First-principles data

[LDA] B2 TiIr: electronic DOS in a window of about ±0.2 eV centered on the Fermi energy = 1.681 states/eV per atom
[TM] WRu3 (Pm-3m): electronic DOS in a window of about ±0.2 eV centered on the Fermi energy = 0.882 states/eV per atom, Fermi-surface average of v_F = 4.904 10⁵ m/s
[PBEsol] Cd3 K6 O1 (No. 12): electronic DOS in a window of about ±0.2 eV centered on the Fermi energy = 0.513 states/eV per atom
[LDA] SrAl2SiSn (P3m1): electronic DOS in a window of about ±0.2 eV centered on the Fermi energy = 0.213 states/eV per atom
[HSE12s] MoP2 (Cmc21), -1.5% uniaxial strain along [100]: electronic DOS in a window of about ±0.2 eV centered on the Fermi energy = 0.109 states/eV per atom, ΔE vs. the undeformed cell = 3.031 meV per atom, uniaxial stress σ (positive in tension) = -4.782 GPa
[r2SCAN+SOC] As1 Ge1 Ru2 Sr1 (No. 107): electronic DOS in a window of about ±0.2 eV centered on the Fermi energy = 0.482 states/eV per atom
[r²SCAN] Au2 In3 Sc2 Zn1 (No. 115): electronic DOS in a window of about ±0.2 eV centered on the Fermi energy = 0.395 states/eV per atom
[r²SCAN] Al1 Ta1 W2 (No. 131) (remark: doubtful): electronic DOS in a window of about ±0.2 eV centered on the Fermi energy = 0.350 states/eV per atom
[r²SCAN] S2 Sc3 (No. 166), +2.25% [11-20]/[0001] shear strain: electronic DOS in a window of about ±0.2 eV centered on the Fermi energy = 0.856 states/eV per atom, ΔE vs. the undeformed cell = 1.768 meV per atom, tangential stress = 1.254 GPa
[PBEsol] Ir2 Ti1 (No. 65): electronic DOS in a window of about ±0.2 eV centered on the Fermi energy = 0.593 states/eV per atom, modulus of rigidity (Hill average) = 148.4 GPa, Young's modulus (Voigt–Reuss–Hill average) = 381.1 GPa, ħω_p (directional average) = 5.122 eV, direction-averaged resistivity scaling figure of merit (ρ_0λ) = 9.993 10⁻¹⁶ Ω m², ν_H = 0.283
[r²SCAN] Cu3 Rh2 (No. 139), under an applied pressure of 8 GPa: electronic DOS in a window of about ±0.2 eV centered on the Fermi energy = 0.848 states/eV per atom, spin polarization near E_F = -42.25 %, max. atomic spin moment m_s = 0.716 μB
[LAK] Cd1 Hf1 Ta1 (No. 129): electronic DOS in a window of about ±0.2 eV centered on the Fermi energy = 0.648 states/eV per atom